We ran r²SCAN molecular dynamics on one impact of a neutral 25 eV Ar atom on α-quartz SiO2(0001) with 9.7 geminal silanols per nm² and an OH-for-F exchange density of 6.3 nm⁻² (incident along the normal, aimed at a point 0.1 Å from the highest Si atom, on a line that passes 1.10 Å from F 0.1 Å above the top and 1.50 Å from O 0.4 Å below the top, slab at 0 K) (remark: the total energy wasn't well conserved; one trajectory, not a mean) and found that its total kinetic energy of the atoms remaining at the end of the 542 fs trajectory is 3.78 eV, its final ΔE_pot (t = 542 fs) is 4.43 eV and its dissipated energy E_diss from damping that mimics the surrounding solid (end of run, 542 fs) is 16.96 eV.